Calculated properties

Calculations on TaAsBr (R3m) (at 1 GPa) with r2SCAN+rVV10 (remark: doubtful: the average over energy may be far from the value at the Fermi level itself, and can even change the other way) yield an electronic DOS in a window of about ±0.2 eV centered on the Fermi energy of 0.479 states/eV per atom.